transition-state theory on RPBE with r²SCAN+rVV10's prefactor gives an Ag adatom on W(110) (remark: the same calculation in r2SCAN+rVV10 missed its lab check on barriers; only a scale, as the barrier is under 3 kT) a hopping rate per path in the easiest direction at 400 °C of 3.2e+10 s⁻¹.
transition-state theory on RPBE with r²SCAN+rVV10's prefactor gives a Bi adatom on Ag(111) (remark: the same calculation in r2SCAN+rVV10 missed its lab check on barriers; only a scale, as the barrier is under 3 kT) a hopping rate per path in the easiest direction at 25 °C of 2e+11 s⁻¹, a hopping rate per path in the easiest direction at 100 °C of 2.8e+11 s⁻¹, a hopping rate per path in the easiest direction at 250 °C of 4.2e+11 s⁻¹ and a hopping rate per path in the easiest direction at 400 °C of 5.3e+11 s⁻¹.
transition-state theory on r²SCAN+rVV10 predicts that a single Mo atom adsorbed on bare Si(100) in the p(2×2) asymmetric-dimer reconstruction (remark: this method missed its lab check on barriers; it lies within the top layers, so is no ordinary adatom; probably depends on the cell's size; assumes that the spin changes freely along the path) has a hopping rate per path in the easiest direction at 25 °C of 2e-09 s⁻¹, a hopping rate per path in the easiest direction at 100 °C of 5.2e-05 s⁻¹, a hopping rate per path in the easiest direction at 250 °C of 5.6 s⁻¹ and a hopping rate per path in the easiest direction at 400 °C of 3500 s⁻¹.
transition-state theory on RPBE with r²SCAN+rVV10's prefactor predicts that a single Bi adatom on Cu(111) (remark: the same calculation in r2SCAN+rVV10 missed its lab check on barriers; only a scale, as the barrier is under 3 kT) has a hopping rate per path in the easiest direction at 25 °C of 2.6e+11 s⁻¹, a hopping rate per path in the easiest direction at 100 °C of 3.4e+11 s⁻¹, a hopping rate per path in the easiest direction at 250 °C of 4.6e+11 s⁻¹ and a hopping rate per path in the easiest direction at 400 °C of 5.5e+11 s⁻¹.
transition-state theory on r²SCAN+rVV10 with RPBE's prefactor predicts that a single Ru adatom on the Co(0001) surface whose outermost layer is one-quarter Sn (remark: not checked against measurements; the added element's arrangement is assumed) has a hopping rate per path in the easiest direction at 25 °C of 0.25 s⁻¹, a hopping rate per path in the easiest direction at 100 °C of 98 s⁻¹, a hopping rate per path in the easiest direction at 250 °C of 88000 s⁻¹ and a hopping rate per path in the easiest direction at 400 °C of 3.8e+06 s⁻¹.
transition-state theory on PBEsol predicts that a single H adatom on bare rutile TiO2(110) (remark: the same calculation in r2SCAN+rVV10 missed its lab check on barriers; depends on the slab's thickness; the prefactor is assumed, and may be tenfold off) has a hopping rate per path in the easiest direction at 25 °C of 0.00069 s⁻¹, a hopping rate per path in the easiest direction at 100 °C of 1.4 s⁻¹, a hopping rate per path in the easiest direction at 250 °C of 8800 s⁻¹ and a hopping rate per path in the easiest direction at 400 °C of 1.2e+06 s⁻¹.
transition-state theory on PBEsol gives a single Ru adatom on Pd(111) (remark: the same calculation in r2SCAN+rVV10 missed its lab check on barriers; only a scale, as the barrier is under 3 kT) a hopping rate per path in the easiest direction at 250 °C of 2.8e+11 s⁻¹ and a hopping rate per path in the easiest direction at 400 °C of 4.5e+11 s⁻¹.
transition-state theory on PBEsol with r²SCAN+rVV10's prefactor gives a single Cu adatom on the Mo(110) surface whose outermost layer is one-quarter Pb (remark: not checked against measurements; the added element's arrangement is assumed) a hopping rate per path in the easiest direction at 25 °C of 0.92 s⁻¹, a hopping rate per path in the easiest direction at 100 °C of 360 s⁻¹, a hopping rate per path in the easiest direction at 250 °C of 320000 s⁻¹ and a hopping rate per path in the easiest direction at 400 °C of 1.4e+07 s⁻¹.
transition-state theory on rev-vdW-DF2 with r²SCAN+rVV10's prefactor gives an individual Co atom on an uncovered TiN(100) substrate (remark: the same calculation in r2SCAN+rVV10 missed its lab check on barriers; functionals disagree on its spin) a hopping rate per path in the easiest direction at 25 °C of 7.9e+08 s⁻¹, a hopping rate per path in the easiest direction at 100 °C of 3.7e+09 s⁻¹, a hopping rate per path in the easiest direction at 250 °C of 2.2e+10 s⁻¹ and a hopping rate per path in the easiest direction at 400 °C of 5.8e+10 s⁻¹.
transition-state theory on PBEsol gives a single Ag atom adsorbed on graphene (remark: the same calculation in r2SCAN+rVV10 missed its lab check on barriers; the prefactor is assumed, and may be tenfold off; only a scale, as the barrier is under 3 kT) a hopping rate per path in the easiest direction at 25 °C of 5.7e+12 s⁻¹, a hopping rate per path in the easiest direction at 100 °C of 7.3e+12 s⁻¹, a hopping rate per path in the easiest direction at 250 °C of 1e+13 s⁻¹ and a hopping rate per path in the easiest direction at 400 °C of 1.4e+13 s⁻¹.
transition-state theory on PBEsol with r²SCAN+rVV10's prefactor predicts that a single Cu atom adsorbed on a pseudomorphic Au bilayer on Ru(0001) (remark: not checked against measurements; the added element's arrangement is assumed; only a scale, as the barrier is under 3 kT) has a hopping rate per path in the easiest direction at 25 °C of 1.4e+11 s⁻¹, a hopping rate per path in the easiest direction at 100 °C of 2.6e+11 s⁻¹, a hopping rate per path in the easiest direction at 250 °C of 5e+11 s⁻¹ and a hopping rate per path in the easiest direction at 400 °C of 7.3e+11 s⁻¹.
transition-state theory on rev-vdW-DF2 gives a single F atom adsorbed on monolayer MoS2 (remark: the same calculation in r2SCAN+rVV10 missed its lab check on barriers; the prefactor is assumed, and may be tenfold off) a hopping rate per path in the easiest direction at 25 °C of 54000 s⁻¹, a hopping rate per path in the easiest direction at 100 °C of 2.8e+06 s⁻¹, a hopping rate per path in the easiest direction at 250 °C of 2.8e+08 s⁻¹ and a hopping rate per path in the easiest direction at 400 °C of 3.8e+09 s⁻¹.
transition-state theory on r²SCAN+rVV10 predicts that an isolated Cu adatom on Ta(110) under 1.5% biaxial tensile strain (remark: not checked against measurements) has a hopping rate per path in the easiest direction at 25 °C of 2.8e+06 s⁻¹, a hopping rate per path in the easiest direction at 100 °C of 3.8e+07 s⁻¹, a hopping rate per path in the easiest direction at 250 °C of 7.2e+08 s⁻¹ and a hopping rate per path in the easiest direction at 400 °C of 3.7e+09 s⁻¹.
transition-state theory on PBEsol predicts that a single rhodium adatom on rhodium (111) with a quarter-monolayer chlorine coverage (remark: not checked against measurements; the added element's arrangement is assumed; the prefactor is assumed, and may be tenfold off) has a hopping rate per path in the easiest direction at 25 °C of 120000 s⁻¹, a hopping rate per path in the easiest direction at 100 °C of 5.4e+06 s⁻¹, a hopping rate per path in the easiest direction at 250 °C of 4.4e+08 s⁻¹ and a hopping rate per path in the easiest direction at 400 °C of 5.4e+09 s⁻¹.
transition-state theory on rev-vdW-DF2 with r²SCAN+rVV10's prefactor predicts that a single Co atom adsorbed on monolayer WSe2 (remark: the same calculation in r2SCAN+rVV10 missed its lab check on barriers; assumes that the spin changes freely along the path) has a hopping rate per path in the easiest direction at 25 °C of 2.3e-05 s⁻¹, a hopping rate per path in the easiest direction at 100 °C of 0.10 s⁻¹, a hopping rate per path in the easiest direction at 250 °C of 1400 s⁻¹ and a hopping rate per path in the easiest direction at 400 °C of 280000 s⁻¹.
transition-state theory on PBEsol with r²SCAN+rVV10's prefactor gives a Mo adatom on Mg(0001) (remark: the same calculation in r2SCAN+rVV10 missed its lab check on barriers; only a scale, as the barrier is under 3 kT) a hopping rate per path in the easiest direction at 25 °C of 1.3e+11 s⁻¹, a hopping rate per path in the easiest direction at 100 °C of 2e+11 s⁻¹, a hopping rate per path in the easiest direction at 250 °C of 3.2e+11 s⁻¹ and a hopping rate per path in the easiest direction at 400 °C of 4.2e+11 s⁻¹.
transition-state theory on RPBE with r²SCAN+rVV10's prefactor predicts that a single F adatom on bare NiSi(010), in the setting Pnma, whose b is the shortest axis (remark: the same calculation in r2SCAN+rVV10 missed its lab check on barriers; probably depends on the cell's size; the thin slab distorts; the surface is metastable, as it has a lower form) has a hopping rate per path in the easiest direction at 25 °C of 3.2e-05 s⁻¹, a hopping rate per path in the easiest direction at 100 °C of 0.093 s⁻¹, a hopping rate per path in the easiest direction at 250 °C of 830 s⁻¹ and a hopping rate per path in the easiest direction at 400 °C of 130000 s⁻¹.
transition-state theory on HSE06//r²SCAN+rVV10 with r²SCAN+rVV10's prefactor gives an individual In atom on an uncovered InAs(110) substrate (remark: the same calculation in r2SCAN+rVV10 missed its lab check on barriers) a hopping rate per path in the easiest direction at 25 °C of 1.8e+09 s⁻¹, a hopping rate per path in the easiest direction at 100 °C of 6.8e+09 s⁻¹ and a hopping rate per path in the easiest direction at 250 °C of 3.1e+10 s⁻¹.
transition-state theory on rev-vdW-DF2 with r²SCAN+rVV10's prefactor predicts that a single Ti adatom on bare TiC(100) (remark: the same calculation in r2SCAN+rVV10 missed its lab check on barriers) has a hopping rate per path in the easiest direction at 25 °C of 180000 s⁻¹, a hopping rate per path in the easiest direction at 100 °C of 6.1e+06 s⁻¹, a hopping rate per path in the easiest direction at 250 °C of 3.5e+08 s⁻¹ and a hopping rate per path in the easiest direction at 400 °C of 3.2e+09 s⁻¹.
transition-state theory on PBEsol with r²SCAN+rVV10's prefactor predicts that an individual copper adatom on the surface of monolayer 1T-HfS2 (remark: the same calculation in r2SCAN+rVV10 missed its lab check on barriers) has a hopping rate per path in the easiest direction at 25 °C of 130 s⁻¹, a hopping rate per path in the easiest direction at 100 °C of 16000 s⁻¹, a hopping rate per path in the easiest direction at 250 °C of 3.9e+06 s⁻¹ and a hopping rate per path in the easiest direction at 400 °C of 8.2e+07 s⁻¹.
transition-state theory on RPBE with rev-vdW-DF2's prefactor gives an isolated Mn adatom on the clean (001) surface of tetragonal β-Mo2N-type W2N (remark: the same calculation in r2SCAN+rVV10 missed its lab check on barriers; the adatom is metastable, as it's lower once it enters or rearranges the surface; the surface is metastable, as it has a lower form) a hopping rate per path in the easiest direction at 25 °C of 1000 s⁻¹, a hopping rate per path in the easiest direction at 100 °C of 82000 s⁻¹, a hopping rate per path in the easiest direction at 250 °C of 1.3e+07 s⁻¹ and a hopping rate per path in the easiest direction at 400 °C of 2.1e+08 s⁻¹.
transition-state theory on r²SCAN+rVV10 with rev-vdW-DF2's prefactor predicts that an isolated Mg adatom on clean Ta-terminated θ-TaN(0001) (remark: this method missed its lab check on barriers; the slab's magnetism may be an artefact) has a hopping rate per path in the easiest direction at 25 °C of 8.5e+09 s⁻¹, a hopping rate per path in the easiest direction at 100 °C of 2.8e+10 s⁻¹ and a hopping rate per path in the easiest direction at 250 °C of 1.1e+11 s⁻¹.
transition-state theory on r²SCAN+rVV10 gives an isolated Cu adatom on Ir(111) under 3% biaxial tensile strain (remark: not checked against measurements; the program warned about an electronic state) a hopping rate per path in the easiest direction at 25 °C of 3.8e+09 s⁻¹, a hopping rate per path in the easiest direction at 100 °C of 1.4e+10 s⁻¹ and a hopping rate per path in the easiest direction at 250 °C of 6.1e+10 s⁻¹.